crystal  space group  theory  volume [Å³/atom]
In4AlPSb4  R3m, rhombohedral  DFT-HSE06  32.0
Ca2P  Pnnm, orthorhombic  DFT-PBEsol  31.1
TiW2  I4/mmm  EAM (force field)  16.4
Al5P3Sb2  R3m, rhombohedral  DFT-PBEsol  23.7